r2SCAN+rVV10 predicts that cubic BaSi2S5 (space group Fd-3m, no. 227) has a minimum silicon–sulfur bond distance d_min of 2.06 angstrom and a minimum barium–sulfur bond distance d_min of 3.21 angstrom. r2SCAN+rVV10 predicts that tetragonal ZnMnGa4Se8 (space group P-4, no. 81) has a minimum gallium–selenium bond distance d_min of 2.41 angstrom, a minimum zinc–selenium bond distance d_min of 2.47 angstrom and a minimum manganese–selenium bond distance d_min of 2.52 angstrom. r2SCAN meta-GGA predicts that hexagonal Nb5N6 (space group P6_3/mcm, no. 193) has a minimum niobium–nitrogen bond distance d_min of 2.14 angstrom. r2SCAN meta-GGA gives monoclinic Bi7Ta3O18 (space group C2/m, no. 12) a minimum tantalum–oxygen bond distance d_min of 1.90 angstrom and a minimum bismuth–oxygen bond distance d_min of 2.05 angstrom. r2SCAN+rVV10 gives paraelectric SbSI a minimum antimony–sulfur bond distance d_min of 2.48 angstrom and a minimum antimony–iodine bond distance d_min of 3.11 angstrom. r2SCAN+rVV10 gives rhombohedral RbYbS2 (space group R-3m, no. 166) a minimum ytterbium–sulfur bond distance d_min of 2.72 angstrom and a minimum rubidium–sulfur bond distance d_min of 3.29 angstrom. r2SCAN meta-GGA gives cubic La2Pt2O7 (space group Fd-3m, no. 227) a minimum platinum–oxygen bond distance d_min of 2.05 angstrom and a minimum lanthanum–oxygen bond distance d_min of 2.28 angstrom. r2SCAN meta-GGA gives rhombohedral Cr5Al2C3 (space group R-3m, no. 166) a minimum chromium–carbon bond distance d_min of 1.98 angstrom and a minimum chromium–aluminum bond distance d_min of 2.66 angstrom. r2SCAN+U predicts that monoclinic VO(SeO3) (space group P2_1/c, no. 14) has a minimum vanadium–oxygen bond distance d_min of 1.61 angstrom and a minimum selenium–oxygen bond distance d_min of 1.69 angstrom. r2SCAN meta-GGA predicts that triclinic La3Re2O9 (space group P-1, no. 2) has a minimum rhenium–oxygen bond distance d_min of 1.90 angstrom and a minimum lanthanum–oxygen bond distance d_min of 2.40 angstrom. r2SCAN+rVV10 predicts that tetragonal Nb3S2 (space group I4/mmm, no. 139) has a minimum niobium–sulfur bond distance d_min of 2.55 angstrom. r2SCAN+rVV10 gives orthorhombic Sr3AlAs3 (space group Cmce, no. 64) a minimum aluminum–arsenic bond distance d_min of 2.47 angstrom and a minimum strontium–arsenic bond distance d_min of 3.11 angstrom. r2SCAN+U predicts that rhombohedral NaMnCl3 (space group R-3, no. 148) has a minimum manganese–chlorine bond distance d_min of 2.53 angstrom and a minimum sodium–chlorine bond distance d_min of 2.73 angstrom. r2SCAN+rVV10 predicts that orthorhombic Rb2CoSe2 (space group Ibam, no. 72) has a minimum cobalt–selenium bond distance d_min of 2.45 angstrom and a minimum rubidium–selenium bond distance d_min of 3.45 angstrom. r2SCAN meta-GGA predicts that Gd(OH)2Cl (space group P21/m) has a minimum oxygen–hydrogen bond distance d_min of 0.97 angstrom, a minimum gadolinium–oxygen bond distance d_min of 2.36 angstrom and a minimum hydrogen–chlorine bond distance d_min of 2.48 angstrom. r2SCAN meta-GGA gives orthorhombic Sc3VO7 (space group C222_1, no. 20) a minimum vanadium–oxygen bond distance d_min of 1.73 angstrom and a minimum scandium–oxygen bond distance d_min of 2.04 angstrom.